| crystal | case | theory | Bader net charge on the adsorbed molecule or its fragments [e] | adsorbate-induced work function change [eV] | absolute Hirshfeld spin moment of the adsorbate [Bohr magnetons] |
|---|---|---|---|---|---|
| 2,2,6,6-tetramethyl-3,5-heptanedione (enol) adsorbed on bare Co(0001) | coverage 0.68 per nm², intact | r2SCAN+rVV10 | -0.80 | -1.14 | 0.28 |